- α-Al2O3 [R-3c], Ge on Al's site next to Y on Al's site, charge -1, atom: Y with 9 O at 2.05 to 3.07 Å, part of the defect: r2SCAN net Bader charge on Y in the ground state 2.17 e
- (001)-oriented monoclinic HfO$_{2}$ after surface hydroxylation (7.6 × 10¹⁴ OH/cm² in bridging sites), surface Hf atom (bonded to 6 O, and to N of the adsorbate; 1.1 Å below the adsorbate-free surface's top heavy atom) beside intact adsorbed NH3, θ = 0.95 nm⁻²: r2SCAN+rVV10 smallest bonded Hf–O distance 2.00 angstrom, distance from Hf to its farthest bonded O neighbor 2.25 angstrom, Hf(surface)-N(adsorbate) bond distance 2.37 angstrom
- a bilayer of GaSe-type Ga2SSe (S-Ga-Ga-Se from the bottom) on PtSe2 midway between AbC AbbA and AbC BccB stacking, sites lettered from the bottom, anions in capitals, strained to a common lattice: optB86b-vdW (remark: not checked against measurements) potential step (top vacuum minus bottom vacuum) 349.0 mV
- gas-phase dissociative ionization e⁻ + Hf(NHMe)(NMe2)3 → Hf(NMe2)3 + NHMe⁺ (rearranged) + 2 e⁻: ωB97M-V//ωB97X-D3(BJ) (remark: not checked against measurements) thermochemical onset at 0 K 10.30 eV
- InGaZnO4, recoiling O atom, layered, Ga/Zn-ordered structure, axes b < a < c, bonded to 3 In and 1 Zn, 182-atom cell at 0 K, kicked along [0.04 1 0.49], 31° from pointing at a bonded neighbour, on a line that passes 1.1 Å from the O atom 2.6 Å ahead, one trajectory after a recoil of 20.6 eV: PBEsol on r2SCAN geometries (remark: not checked against measurements; may be off, as a trajectory didn't conserve energy well) highest potential energy of any trajectory frame, referenced to the ideal crystal 14.50 eV
- TiSi$_{2}$ [Fddd], nickel atoms randomly occupying titanium lattice sites, c = 11.9/100 per lattice site, or 36% relative to Ti sites only: r2SCAN on PBEsol geometries DOS at E$_{F}$ 0.36 states/(eV atom)
- amorphous indium gallium zinc oxide with an atomic ratio of In:Ga:Zn = 1:2:1, O atom (neighbours Ga at 1.82 Å (which has 4 O), Ga at 1.86 Å (4 O), In at 2.18 Å (5 O)), quenched structure 5, no defects, broadening of 1 eV, energy axis shifted so the ZnO peak matches experiment: LAK with a full core hole on r2SCAN geometries (remark: such values missed their lab check; a learned potential made the glass) O K-edge absorption threshold (taken at a cross-section of 0.25 Mb) 532.73 eV, E$_{centroid}$ (O K-edge XAS, 528–548 eV) 538.52 eV, photon energy of the 1st of 2 absorption maxima at the oxygen K edge 534.4 eV, O K-edge XAS peak position (peak 2 of 2) 541.6 eV
- breaking of the Ge-Si bond in a cluster model of SiGe, Ge(SiH$_{3}$)(OH)$_{2}$-SiH$_{3}$, on reaction with OH⁻ in the aqueous phase, 1 M etchant, 2 more waters treated explicitly, associative channel: ωB97M-V/C-PCM//B3LYP-D4 (remark: this method missed its lab check; the change with temperature is unreliable; ωB97M-V's barriers for Ge and SiGe are far above those from measured etch rates) log10 of the Eyring rate constant per bond (s⁻¹) at 80 °C and 1 M etchant 4.2
- amorphous In-Ga-Zn oxide (In:Ga:Zn = 3:1:1), H atom (neighbours Zn at 1.75 Å (which has 3 O), In at 1.85 Å (3 O); nearest O at 2.27 and 2.63 Å) at an O vacancy with one H 2.2 Å away (charge 0; as H on metal; the missing O was bonded to 2 In and 1 Ga; the metals nearest to the vacant site are In at 1.7 Å, Ga at 1.9 Å, In at 2.9 Å, Zn at 3.2 Å and In at 3.4 Å): HSE06 on r2SCAN geometries (remark: not checked against measurements; a learned potential made the glass; it may ionize in a larger cell; this form is never the stable one in HSE06) isotropic part of the ¹H hyperfine tensor 239 MHz, ¹H hyperfine coupling tensor principal component (smallest in magnitude) 235 MHz, ¹H hyperfine coupling tensor principal component (intermediate in magnitude) 238 MHz, principal ¹H hyperfine coupling constant of greatest magnitude 245 MHz
- baddeleyite (ZrO$_{2}$), C–Nb defect pair (C$_{\mathrm{O}}$–Nb$_{\mathrm{Zr}}$), charge -2, spin 1/2, on the O site with 4 Zr at a mean 2.21 Å, about C1 symmetry, nucleus: Zr with 7 O at 2.06 to 2.27 Å, 3.46 Å from the atom with the most spin: r2SCAN on HSE06 geometries (remark: hardly checked against measurements for such a metal; the isotropic part is numerically unsure by about 3 MHz; the isotropic part lacks core polarization; in a test radical the isotropic part was over 25% off the all-electron value) ⁹¹Zr isotropic hyperfine coupling constant -5.10 MHz
- NH$_{2}$/NH-terminated β-Si$_{3}$N$_{4}$(0001) (6.0 NH$_{2}$ nm⁻², 6.0 NH nm⁻²), band of the N-H stretch of hydrogen-bonded NH bonded to two Si (the higher in wavenumber of 2 such; one mode per cell) at the reacting site after the step N-H* + SiCl4 → N-SiCl3* + HCl, A$_{cell}$ = 1.5 nm²: PBEsol (remark: not checked against measurements; the product may have lower forms) out-of-plane IR intensity per cell 26 km/mol
- CaMgSi$_{2}$O$_{6}$ (amorphous), reaction Ca-O + H2 → Ca-H + H-O of one molecule with one Ca-O bond, one typical bond of length 2.33 Å, attacked Ca linked to 8 O, leaving O linked to 1 Si, 1 Mg and 2 Ca making 84°, 91° and 140° with the bond: r2SCAN on r2SCAN+rVV10 geometries (remark: barely checked against measurements; a learned potential made the glass; other bonds change too; probably about 0.2 eV too low, to judge by coupled cluster on molecules; the search is unsure in glasses with a metal; includes the molecule's move from another atom, where it may react more easily) energy barrier relative to the most stable pre-reaction complex at the bond 1.51 eV
- gaseous Ti(vinyl)(OMe)3, name: trimethoxo(vinyl)titanium: binary-encounter-Bethe (BEB) theory on G0W0 levels//ωB97X-D3(BJ) (remark: not checked against measurements) maximum of the total ionization cross section σ$_{ion}$(E) for electron collisions 24.1 Å², electron energy E$_{max}$ at peak ionization cross section 79 eV
- InGaZnO4 (R3m) with As on 11.1% of the Zn sites (1.4×10²¹ cm⁻³), crystal with Ga and Zn in separate layers, periodic array of neutral dopants, at the undoped r2SCAN lattice, site symmetry 1, no spin-orbit coupling: TASK on r2SCAN geometries (remark: the same calculation in HSE06 missed its lab check; another form is close in energy, and other methods may prefer it) shift of the absorption onset to higher energy on filling the rigid bands of the undoped host with as many electrons 1.265 eV, rigid-band electron optical effective mass of the undoped host at equal carrier density 0.476 m_0, unscreened plasma energy of the undoped host in the rigid-band approximation at the same electron concentration 1.99 eV
- dissociation step *Hf(NH$_{3}$)I$_{3}$ → *HfI$_{3}$ + *NH$_{3}$ on the (100) facet of HfN terminated by both Hf and N: harmonic transition-state theory on r2SCAN+rVV10//rev-vdW-DF2 (remark: the same calculation in rev-vdW-DF2 missed its lab check on barriers) log10 of the forward rate constant in s⁻¹ at 200 °C 7.1, log10 of the forward rate constant in s⁻¹ at 300 °C 8.1, log10 of the forward rate constant in s⁻¹ at 400 °C 8.8
- an extra Mo atom in amorphous Y2O3, charge +3, mean over cells: r2SCAN+rVV10 on r2SCAN geometries (remark: not checked against measurements; a learned potential made the glass; a lower path may be missing; the glass settles at the lowest site, which raises the barrier) ΔE‡ for 10 Å migration from the lowest-energy site 4.53 eV